Simulation summary

formula & system & theory & remark & bond length C-H (q = 0) [Å] & ν̃_harm(C-H), charge state 0 [1/cm] & C-H stretching-mode wavenumber including anharmonicity, charge state 0 [1/cm] & harmonic ν̃(C–D) for defect charge 0 [1/cm] & C-D stretch frequency including anharmonicity, defect charge 0 [1/cm] \\
\hline
SiO₂ on Si₀.₇₅Ge₀.₂₅(001) coherently strained to Si & Si dangling bond (backed by two Si and one Ge, a centre of the Pb family) with added CH3 near the interface, 0.9 Å into the Si0.75Ge0.25 from interface 1 & r²SCAN & one site in one model; its depth differs with its charge; this method missed its lab check & 1.086 & 3140 & 3024 & 2305 & 2242 \\